Task: estimate the PBE+D3(BJ) result for ZnCd2MgO4 [Pm, monoclinic].
Answer: theoretical widest gap near the Fermi level 0.618 eV and theoretical gap between filled and empty levels 0.618 eV